Computed values

According to HSE06 at r2SCAN's lattice, the Se_{Si}–Fᵢ pair in Si (q = +1, point group C1) has a F–Si bond length at the defect (64-site supercell, single k-point) of 1.614 angstrom.